First-principles data

Formula	Case	Functional	Remark	Result
H-covered Si(001)-2×1 with unrebonded SB steps	reaction SiCl2(g) + H* → SiHCl2* (insertion in a surface bond) at a surface Si atom at a step's edge, 4.73 nm² cell	transition-state theory on RPBE//r2SCAN+rVV10	not checked against measurements	log₁₀ of the rate of crossing the barrier from the gas, per free site, in s⁻¹, at p = 1 Torr and T = 400 °C -7.3; log₁₀ of the rate of crossing the barrier from the gas, per free site, in s⁻¹, at p = 1 Torr and T = 600 °C -5.3; log₁₀ of the rate of crossing the barrier from the gas, per free site, in s⁻¹, at p = 1 Torr and T = 800 °C -4.1; log₁₀ of the rate of crossing the barrier from the gas, per free site, in s⁻¹, at p = 1 Torr and T = 1000 °C -3.2
α-quartz SiO₂(0001) surface with 9.7 geminal OH groups per nm²	etch step (*O)2SiF2 + CH2F2(g) → (*O)SiF3 + *OCH2F (CH2F2 breaking the Si-O back bond), 1.44 nm² surface cell	transition-state theory on HSE06-D3(BJ)//r2SCAN+rVV10	r2SCAN+rVV10 missed its lab check on barriers; a lower path may exist	base-10 logarithm of the reaction rate in s⁻¹ per unoccupied site, starting from the gaseous reactant at 1 Torr and 25 °C -51.2; base-10 logarithm of the reaction rate in s⁻¹ per unoccupied site, starting from the gaseous reactant at 1 Torr and 250 °C -28.9; base-10 logarithm of the reaction rate in s⁻¹ per unoccupied site, starting from the gaseous reactant at 1 Torr and 600 °C -16.8; log10 k (k in s⁻¹, reaction from the adsorbed state, 25 °C) -45.5; log10 k (k in s⁻¹, reaction from the adsorbed state, 250 °C) -21.4; log10 k (k in s⁻¹, reaction from the adsorbed state, 600 °C) -8.5